According to ωB97M-V//ωB97X-D3(BJ), the gas-phase dissociative electron attachment e⁻ + GaMe2(nPr) → GaMe(nPr)⁻ + CH3 (remark: not checked against measurements) has a thermochemical threshold at 0 K of 2.21 eV.
According to r2SCAN, a C interstitial defect in beta-Ga2O3 (C2/m, No. 12) (total magnetic moment 0 μB for q = +2 and 1 μB for q = +1) (remark: one charge is never the lowest (negative U); from an extrapolated curve; such values missed their lab check) has a lattice relaxation energy in charge state +1, starting from the relaxed structure of charge state +2 of 1.19 eV and a SHR in charge state +1, from the geometry of charge state +2 of 26.
According to PBE0-D3(BJ)//ωB97X-D3(BJ), the gas-phase dissociative electron attachment e⁻ + SbH2(tBu) → SbH(tBu) + H⁻ (remark: not checked against measurements) has a thermochemical threshold at 0 K of 2.14 eV.
At the HSE06 level, a Ti interstitial defect in MgO (Fm-3m, No. 225) (remark: a lower state may be missing; less sure for a partly filled d or f shell; the host's gap may be too narrow; this method missed its lab check) shows a triple donor level (3+/2+) above Ev of 4.15 eV, a triple donor level (3+/2+) below Ec of 2.39 eV, a double donor level (2+/+) above Ev of 4.93 eV, a double donor level (2+/+) below Ec of 1.61 eV, a donor level (+/0) above Ev of 6.21 eV and a donor level (+/0) below Ec of 0.32 eV.
At the binary-encounter-Bethe (BEB) theory on Hartree-Fock orbitals with an ωB97M-V threshold level, gaseous RuCp(allyl)(CO) (name: (allyl)(carbonyl)(cyclopentadienyl)ruthenium) (remark: not checked against measurements; Hartree-Fock's electronic state may differ from DFT's) shows a Maxwellian electron-impact ionization rate coefficient at Te = 2 eV of 1e-15 m³/s, a Maxwellian electron-impact ionization rate coefficient at Te = 3 eV of 6.5e-15 m³/s, a Maxwellian electron-impact ionization rate coefficient at Te = 5 eV of 3.6e-14 m³/s and a Maxwellian electron-impact ionization rate coefficient at Te = 10 eV of 1.8e-13 m³/s.
At the HSE06 on r2SCAN geometries level, an O atom (bonded to 1 In and 3 Zn; to 1 In and 2 Zn without the defect; 2.60 Å from the defect) at interstitial H (charge -1; as H on metal; nearest metals Zn at 1.7 Å, In at 1.9 Å, Zn at 2.3 Å, Zn at 2.9 Å and Ga at 3.1 Å) in amorphous In-Ga-Zn-O (In:Ga:Zn = 1:1:2) (remark: such values missed their lab check; a learned potential made the glass; usually not the lowest form at this charge; includes a lasting rearrangement of the glass) shows an electric quadrupole coupling constant C_Q of the O-17 nucleus of 1.62 MHz.
At the HSE06 level, an O vacancy in amorphous InGaZnO4 (cooled at 3 K/ps) (Fermi level at the conduction band minimum, against ½O2) (remark: a learned potential made the glass; not checked against measurements) shows a SD over samples of E_f,min + Em,LR, q = +2 of 0.17 eV.
According to HSE06, substitutional N in diamond cubic Si (Fd-3m, No. 227) (S = 1/2 center, net charge 0, symmetry ~C3v) has a total spin population on the N atoms of 0.07 electrons and a total spin population on the Si atoms of 0.93 electrons.
At the DD-r2SCAN level, interstitial H in zinc-blende SiGe (F-43m) (an ordered alloy, in its lowest form at each charge) (remark: not checked against measurements) shows a transition level (+/-) above Ev of 0.46 eV, a pressure coefficient of ε(+1/-1) − EV of -28 meV/GPa and a d[EC − ε(+1/-1)]/dP of 12 meV/GPa.
According to scalar-relativistic r2SCAN, a pair of neutral P and Xe atoms in vacuum (for the lowest-energy unrestricted determinant found) has a twice the total spin projection (2S_z) at 0.25 Å of 1, a twice the total spin projection (2S_z) at 0.3 Å of 3, a twice the total spin projection (2S_z) at 0.35 Å of 3, a twice the total spin projection (2S_z) at 0.4 Å of 1, a twice the total spin projection (2S_z) at 0.45 Å of 1 and a twice the total spin projection (2S_z) at 0.5 Å of 3.
At the PBE0-D3(BJ)//ωB97X-D3(BJ) level, the ion-pair dissociation channel e⁻ + Si2Cl6 → SiCl3⁻ + SiCl3⁺ + e⁻ (gas phase) (remark: not checked against measurements) shows a thermochemical threshold at 0 K of 8.34 eV.
According to r2SCAN-D4//ωB97X-D3(BJ), the gas-phase dissociation SnMe3(CH2tBu) → SnMe3 + CH2tBu (remark: not checked against measurements) has a BDE at 0 K of 2.57 eV.